DFT results

| compound | symmetry | system | method | density of states within about 0.2 eV of the Fermi level [states/eV per atom] |
|---|---|---|---|---|
| IrO3 | R-3c | - | DFT (r2SCAN) | 0.456 |
| rhombohedral Co$_3$Zn$_2$Ge$_2$ (cobalt zinc germanide) | R-3m, rhombohedral | (0001)-oriented surface, 19.3 Å film | TASK | 0.546 |